Calculated properties

## C15 EuPd2
GGA-PBEsol results
remark: doubtful
electronic density of states near the Fermi level (within about 0.2 eV): 1.645 states/eV per atom
spin polarisation in the vicinity of the Fermi level: 67.05 %

## CdRhPtBi in F-43m
RPBE results
electronic density of states near the Fermi level (within about 0.2 eV): 0.888 states/eV per atom
mean Fermi velocity ⟨vF⟩: 3.517 10⁵ m/s

## β-LiAl in Fd-3m, +2% biaxial strain in the (111) plane
GGA-PBEsol results
electronic density of states near the Fermi level (within about 0.2 eV): 0.181 states/eV per atom
mean Fermi velocity ⟨vF⟩: 5.653 10⁵ m/s
strain energy Es: 4.439 meV/atom
mean in-plane normal stress in the tension-positive convention: 2.401 GPa

## MnCuZnAl in P4mm, #99, at 8 GPa
GGA-PBE results
electronic density of states near the Fermi level (within about 0.2 eV): 0.428 states/eV per atom
mean Fermi velocity ⟨vF⟩: 4.386 10⁵ m/s
spin polarisation in the vicinity of the Fermi level: -27.06 %
maximum site-projected spin moment: 2.353 μ_B

## LaRhGe3 in I4mm, #107, -3% biaxial strain in the (110) plane
r²SCAN results
electronic density of states near the Fermi level (within about 0.2 eV): 0.337 states/eV per atom
strain energy Es: 21.77 meV/atom
mean in-plane normal stress in the tension-positive convention: -5.812 GPa

## cubic CdHfO3
GGA-PBE results
remark: doubtful
electronic density of states near the Fermi level (within about 0.2 eV): 0.059 states/eV per atom

## Pb2ZrRuO6 in P4/mmm, #123
r²SCAN+rVV10 results
electronic density of states near the Fermi level (within about 0.2 eV): 0.233 states/eV per atom
spin polarisation in the vicinity of the Fermi level: -87.39 %
maximum site-projected spin moment: 1.550 μ_B

## CoCu in Cmmm, #65
GGA-PBEsol results
electronic density of states near the Fermi level (within about 0.2 eV): 1.020 states/eV per atom
mean Fermi velocity ⟨vF⟩: 3.269 10⁵ m/s
spin polarisation in the vicinity of the Fermi level: -66.78 %
maximum site-projected spin moment: 1.550 μ_B